Calculated properties

1. SrIrPdGa2 (space group P4/nmm): r2SCAN bulk modulus 98 GPa
2. Y2Ni3RuSi4 (space group P-4m2): r2SCAN bulk modulus 157 GPa
3. Sc4SiCBi (space group Cmcm): r2SCAN bulk modulus 87 GPa
4. FeBr3 (space group R-3): r2SCAN+U+rVV10 bulk modulus 18 GPa
5. Ca2ScSbO6 (space group P21/m): r2SCAN bulk modulus 159 GPa
6. YScCu2Ge2 (space group P-3m1): r2SCAN bulk modulus 101 GPa
7. Ce (space group Cmcm): r2SCAN bulk modulus 46 GPa [experiment: Ce (γ, fcc, Fm-3m): bulk modulus = 21.5 GPa (300 K)]
8. YNiCu2Zn (space group Imm2): r2SCAN bulk modulus 110 GPa